Q: What does rev-vdW-DF2 give for Sc(Me-amd)Cp2 adsorbed on Al/Sc-terminated Al3Sc(111) precovered with 2.0 (Cp) per nm² (2.03 nm² cell, Me-amd: N,N'-dimethylacetamidinate)?
A: The smallest bond length between C of the adsorbate and Sc of the surface is 2.82 angstrom, the maximum Sc-N bond length within the adsorbate is 2.18 angstrom, the maximum C-N bond length within the adsorbate is 1.45 angstrom, the maximum Sc-C bond length within the adsorbate is 2.59 angstrom and the length of the longest C-C bond within the adsorbed species is 1.50 angstrom.